We ran GGA-PBEsol on rhombohedral BePb3STe3 (space group #160) (remark: doubtful) and found that its mean electronic relative permittivity is 12.91 and its long-wavelength refractive index (mean over directions) is 3.593. We ran GGA-PBEsol on RbCa2BO3Br2 (space group R32) and found that its energy of formation is -2.5 eV per atom. When cubic LiYPdPb (space group #216) is calculated with BEEF-vdW, the bulk modulus is 68 GPa. When LaAgOS (space group P4/nmm) is calculated with PET-OMAD-S (machine-learned potential), the bulk modulus is 79 GPa. We ran SOGGA on WC-type niobium nitride (remark: without LO-TO splitting) and found that its top optical phonon is 557 cm⁻¹. We ran GGA-PBEsol on rhombohedral In6GaAlP8 (space group #160) and found that its energy of formation is -0.3 eV per atom. We ran PET-OMat-S (machine-learned potential) on trigonal In2Ga2As3Sb (space group #156) (+1% biaxial strain in the (0001) plane) (remark: without LO-TO splitting) and found that its top optical phonon is 232 cm⁻¹. We ran HSE on triclinic ordered Sr0.5Ca0.5Sb2 (space group #2) (-1% biaxial strain in the (001) plane) and found that its volume is 30 Å³ per atom. We ran r²SCAN on Sr3ZnO4 (space group Cmmm) and found that its mean electron mass is 0.33 electron masses. We ran r²SCAN on Si6GeCSn4 (space group C2) and found that its density of states within about 0.4 eV of the Fermi level is 0.101 states/eV per atom. We ran GGA-PBEsol on monoclinic ScInF4 (space group #15) and found that its bulk modulus is 23 GPa. When triclinic Ti2S4Br3Cl (space group #1) (on the lattice of Hf2S4Br3Cl) is calculated with r2SCAN+D3(BJ) (remark: without LO-TO splitting), the top optical phonon is 590 cm⁻¹. When orthorhombic PdPt5Ge3 (space group #38) is calculated with r2SCAN+rVV10, the density of states within about 0.4 eV of the Fermi level is 0.225 states/eV per atom. We ran AM05 on tetragonal Ir5Ni (space group #123) and found that its density of states within about 0.2 eV of the Fermi level is 1.049 states/eV per atom. We ran r2SCAN+SOC on tetragonal MnVCo6Al4 (space group #139) (remark: doubtful) and found that its net moment is 0.5 μB per atom. When Y3CuO6 (space group P-1) is calculated with r2SCAN+D3(BJ)-ATM, the volume is 13 Å³ per atom.